First-principles data

crystal; space group; system; theory; remark; result
the aqueous oxidation of the Si-Si bond of SiH2F-SiH3 (a cluster model of silicon) by HO2⁻; -; 3 further explicit waters, etchant at 1 mol/L, multistep oxidation; ωB97M-V/C-PCM//B3LYP-D4; this method missed its lab check; "maximum Gibbs energy rise from the reactants or any minimum to a later transition state at 25 °C 33.6 kJ/mol; per-bond log10 TST rate (rate in s⁻¹) for 1 M etchant at T = 25 °C 6.9"
α-cristobalite SiO2(101) with 4.9 single silanols per nm²; -; "O atom (in C4H15HfN2O3Si; bonded to H and Hf; one of 2 alike) of the adsorbed product of the step Hf-O-H* + SiH(NMe2)3 → Hf-O-SiH(NMe2)2* + HNMe2 (earlier: HfCl4 binds at O-H and loses Cl as HCl, then H2O replaces the grafted group's Cl with OH, releasing HCl (three times)), coverage 0.61 per nm²"; HSE06 ΔSCF on r²SCAN+rVV10 geometries; "its lab check passed, but had no case like this; the product may have lower forms"; "O 1s XPS binding energy referred to the vacuum level of the surface before adsorption and calibrated to a single measured peak 537.56 eV; ΔEB(O 1s) relative to the substrate line -0.39 eV"
missing oxygen atom in amorphous In-Zn oxide with an In-to-Zn atomic ratio of 2:1; -; 168-atom supercell, sample 6; HISS; "a learned potential made the glass; not checked against measurements"; macroscopic migration barrier, highest saddle on the easiest long-range path minus deepest-site energy, q = +2 1.05 eV
wurtzite Zn₀.₆₇Mg₀.₃₃O with yttrium substituted on 4.17% of cation sites and a compensating cation-vacancy concentration of 2.08% of cation sites; -; no applied stress, one quasirandom Zn₂₉Mg₁₆Y₂O₄₈ supercell, single-domain homogeneous reversal by way of the h-BN-type structure; DFT-PBEsol; not checked against measurements; "transition-state energy for polarization switching, relative to the initial polar state 36.0 meV per formula unit; energy of the switched state referenced to the as-built state, dopants staying on the same sites 0.8 meV per formula unit"
Al₂SiO₅ on (0001)-oriented GaN; -; "N atom (bonded to 1 Si at 1.89 Å and 3 Ga at 1.93 to 2.01 Å; 0.8 Å into the GaN from the interface at the N face (000-1) of GaN) in a stack"; PBEsol ΔSCF on HSE06 geometries; "atoms' shifts narrowly missed their lab check; one small model of the interface"; "N 1s core-level shift with respect to the mean binding energy in the GaN interior 0.24 eV; initial-state shift ΔEB of the N 1s level relative to its mean in the interior of the GaN 0.07 eV; final-state term of ΔEB(N 1s) relative to the mean line in the GaN interior 0.17 eV"
gas-phase reaction Nb((CH3)3CN)(N(CH3)2)3 → Nb((CH3)3CN)(CH3NCH2)(N(CH3)2) + HN(CH3)2; -; -; r²SCAN-D4//PBE0-D3(BJ); "the same calculation in ωB97M-V missed its lab check on main-group barriers; the saddle lies below the separated products"; activation enthalpy at 298 K (one step) 135.8 kJ/mol
amorphous ternary oxide containing gallium and zinc in a mole ratio of 2 to 1; -; "O atom (bonded to 3 Ga; 2.83 Å from the defect) at interstitial H (charge -1; as H on metal; nearest metals Ga at 1.6 Å, Zn at 1.8 Å, Ga at 2.9 Å, Ga at 3.2 Å and Zn at 3.2 Å)"; DFT (r2SCAN); "not checked against measurements; a learned potential made the glass; usually not the lowest form at this charge; includes a lasting rearrangement of the glass; without the cell's charged background, about 0.2 eV higher per unit of positive charge; with the core hole its sign may differ"; "O 1s XPS binding energy shift (initial-state approximation) referenced to the mean of all O sites in the defect-free film 0.56 eV; initial-state O 1s core-level shift (CLS) from the same atom's binding energy in the pristine structure 0.30 eV"
pseudomorphic Ag/Zr(0001); -; -; DFT-PBEsol; the same calculation in r2SCAN+rVV10 missed its lab check on wetting; "energy change per atom on transferring metal from its unstrained bulk to monolayer 1 (negative when it wets) -0.37 eV; incremental formation energy per atom of layer 2 vs. unstrained bulk metal 0.19 eV; incremental formation energy per atom of layer 3 vs. unstrained bulk metal 0.21 eV; areal energy cost of depositing the first monolayer from the bulk metal (negative if favorable) -0.68 J/m2; −E_ads per atom for the first monolayer, relative to free atoms (positive = bound) 3.46 eV; energy per atom to bury the first monolayer beneath the top substrate layer 0.71 eV"
YAG garnet; -; B-on-Al substitution, Wyckoff 24d, CN = 4 (O), d_avg = 1.77 Å; hybrid DFT (HSE06); -; lowest stable defect charge state 0.00 e
pristine W(110); -; "reaction [C5H14NSi]* + Si2Cl6 → Cl* + [C5H14NSi]Si(SiCl3)Cl2* at a full inhibitor layer of (dimethylamino)trimethylsilane (bound by SiMe3(NMe2) → SiC5H14N* + ½ H2; 2.0 per nm²), at a gas pressure of 10 Pa, in a 1.48 nm² simulation cell"; transition-state theory on r²SCAN+rVV10; "not checked against measurements; an unconfirmed saddle; the product can fall back, so it assumes a further step that takes 1 s; with estimated vibrations"; "log10 of net reaction events per site per second at 250 °C, disregarding competing reactions -13.2; log10 of net reaction events per site per second at 400 °C, disregarding competing reactions -13.5; log10 of net reaction events per site per second at 550 °C, disregarding competing reactions -13.6"
gaseous GeH3(OMe); -; name: methoxygermane; PBE0-D3(BJ)//ωB97X-D3(BJ); not checked against measurements; "vertical ionization potential 9.95 eV; IP_ad 9.40 eV"
beta-silicon nitride; P6₃/m, hexagonal; H interstitial defect adjacent to an O interstitial defect, charge 0, spin 1/2, about C1 symmetry, nucleus: Si with 4 N at 1.73 to 1.74 Å, 2.96 Å from the atom with the most spin; PBEsol on HSE06 geometries; this charge is never the stable one; Voronoi spin population of the atom 0.000 electrons
CH₃N(CH₃)CH₂C(CH₃)O on Ni/Si-terminated NiSi(111) in the presence of preadsorbed oxygen (10.4 × 10¹⁴ atoms/cm²); -; 1.16 nm² of surface per periodic cell; r²SCAN+rVV10//rev-vdW-DF2; "the same calculation in rev-vdW-DF2 missed its lab check on clean surfaces; the surface itself rearranges; the layer rearranges into a lower form than its reference; the layer has a lower arrangement that the search missed; the search may have missed a lower arrangement of the layer; may include a further rebuilding of the surface"; "binding energy to the surface (negative if bound) -3.62 eV; shift in adsorption energy vs. the clean surface (positive if weaker) -0.45 eV"
CH₃CH* + O* → CH₃C* + OH* on Rh(111); -; -; RPBE//rev-vdW-DF2; only an estimate, as no saddle converged; activation energy Ea (reference: reactants adsorbed separately) 0.87 eV
3C-silicon carbide; F-43m, cubic; I-on-C substitution, q = +3, defect density 1×10²⁰ cm⁻³, RTA at 300 K, without phonon-carrier scattering; r²SCAN + T-matrix and Boltzmann transport; "this method missed its lab check on dopants that give free carriers; the defect's scattering is probably a little low; may not be converged in the phonon mesh"; "vibrational frequency below which modes carry 50% of the phonon heat flux 2.0 THz; mean free path below which phonons carry 50% of the heat 1500 nm"
product complex of the gas-phase protolysis Rh(C2H4)2Cp + CH3OH → Rh(C2H4)2(CH3O) + CpH; -; S = 0; PBE0-D3(BJ)//ωB97X-D3(BJ); not checked against measurements; enthalpy at 298 K with respect to the infinitely separated reactants 99.4 kJ/mol
non-crystalline In–Ga–Zn oxide with [In]:[Ga]:[Zn] = 1:3:2; -; "O atom (bonded to 3 Ga; 1.94 Å from the defect) at interstitial H (charge -1; as a hydroxyl; nearest metals Ga at 2.3 Å, Zn at 2.5 Å, Ga at 2.8 Å, Zn at 2.8 Å and Ga at 2.9 Å)"; DFT (r2SCAN); "such values missed their lab check; a learned potential made the glass; metals trap two of the electrons, and in HSE06 such forms are almost never as stable as charge +1; the sign means little, as η is near 1"; "¹⁷O NMR quadrupolar coupling parameter C_Q 4.14 MHz; ηQ 0.91"
amorphous In-Ga-Zn oxide (In:Ga:Zn = 3:1:2); -; "H atom (of a hydroxyl; nearest O at 0.981 and 1.88 Å; its O has In at 2.16 Å (which has 6 O), In at 2.17 Å (6 O), Zn at 2.25 Å (5 O)) at interstitial H (charge -1; as a hydroxyl; nearest metals Zn at 2.2 Å, In at 2.5 Å, In at 2.7 Å, Ga at 3.3 Å and Ga at 3.3 Å)"; HSE06 on r²SCAN geometries; "such values missed their lab check, which had only other elements; a learned potential made the glass; the structure isn't a minimum in HSE06; it may ionize in a larger cell; metals trap two of the electrons, and in HSE06 such forms are almost never as stable as charge +1; includes a lasting rearrangement of the glass"; "²H quadrupole coupling constant C_Q 0.247 MHz; ηQ 0.09"
gaseous NH2OH; -; name: hydroxylamine; ωB97M-V//ωB97X-D3(BJ); -; "N 2p character of the vertically ionized orbital 69 %; O 2p character of the vertically ionized orbital 18 %; N 2s character of the vertically ionized orbital 7 %; r_rms (ionized orbital, vertical ionization) 1.2 Å"
a-Al₂O₃ with a surface OH coverage of 7.2 per nm²; -; "MoCl5 adsorbed on a full inhibitor layer of acetylacetone (enol) (bound by Hacac + OH* → C5H7O2* + H2O; 3.6 per nm²), cell footprint 1.11 nm²"; transition-state theory on rev-vdW-DF2//r²SCAN+rVV10; "not checked against measurements; one patch of a glass that a learned potential made; the adsorbed precursor is ionized, so this holds only at about one per cell; the slab has a lower form; with estimated vibrations"; "Arrhenius activation energy Ea,des for desorption of the intact molecule, T = 400 °C 0.66 eV; log10 of the molecular desorption rate constant in s⁻¹ at 250 °C 10.1; log10 of the molecular desorption rate constant in s⁻¹ at 400 °C 11.6; log10 of the molecular desorption rate constant in s⁻¹ at 550 °C 12.5"
loss of one H atom from adsorbed CH₃CH(CH₃)CH₃ to the surface, forming CH₃CH(CH₂)CH₃* and H*, on Al-terminated CuAl₂(001) (θ phase); -; -; rev-vdW-DF2; -; "dTS(C-H), breaking bond 1.54 Å; magnitude of the imaginary vibrational wavenumber at the saddle point, slab kept rigid 1345 1/cm; Q_ads^TS (Bader, net) -0.91 e; ZPVE correction to the forward barrier height -0.16 eV"
Si₃Ge (P-4m2) with a substitutional Ga concentration of 7.5×10²⁰/cm³ (2.08% of Si lattice sites); -; ordered alloy, periodic array of neutral dopants, site beside 2 Si and 2 Ge, at the undoped r2SCAN lattice, site symmetry mm2, no spin-orbit coupling; LAK on r²SCAN geometries; "the same calculation in HSE06 missed its lab check; another form is close in energy, and other methods may prefer it"; "free-hole optical mass m_opt 0.363 m_e; intraband plasma frequency 1.69 eV"
RuAl(110) at zero adsorbate coverage; -; etch step Cl2(g) → 2 Cl (each on 1 Al and 2 Ru) (Cl2 breaking its Cl-Cl bond), simulation cell with a 1.00 nm² cross-section parallel to the surface; r²SCAN+rVV10; "not checked against measurements; no saddle was found; r2SCAN+rVV10's magnetism here may be an artefact"; activation barrier relative to the initial state 0.00 eV
amorphous ternary oxide containing indium and zinc in a mole ratio of 1 to 5; -; "O atom (neighbours Zn at 1.89 Å (which has 3 O), Zn at 1.91 Å (4 O), In at 2.03 Å (4 O); 3.22 Å from the defect) at an O vacancy (charge +1; the missing O was bonded to 1 In and 3 Zn; nearest metals Zn at 1.3 Å, Zn at 1.7 Å, Zn at 2.3 Å, In at 2.6 Å and Zn at 3.3 Å)"; HSE06 on r²SCAN geometries; "a learned potential made the glass; it may ionize in a larger cell; this form is never the stable one in HSE06"; "l = 0 component of the spin population in the atom's PAW augmentation sphere 0.003 electrons; on-site p spin magnetisation within the PAW radius 0.035 electrons"